Calculated properties

formula & space group & case & functional & remark & result \\
\hline
Bi2Ba2O5 & #14 & - & HSE06 with spin-orbit coupling & - & excess of the least direct gap over the band gap by HSE06 with spin-orbit coupling 0.13 eV; narrowing of HSE06's band gap by spin-orbit coupling 0.11 eV \\
Ga2FeMn & #123 & - & r²SCAN & - & largest atomic moment 3.35 μB; magnetisation 0.00 T; size of the spin polarisation at Fermi level 0.00 %; lead of parallel spins over the best other order -87 meV per magnetic atom \\
orthorhombic HfCaO3 & - & - & r²SCAN & - & depth of the self-trapped hole's level 1.89 eV; hole self-trapping energy 0.661 eV \\
Ti3AlC & Pm-3m & (100) surface & r²SCAN & on the TiAl side of (100), next to Ti & barrier to splitting adsorbed H2 in r2SCAN 0.25 eV; transition-state energy for splitting H2 in r2SCAN -0.17 eV \\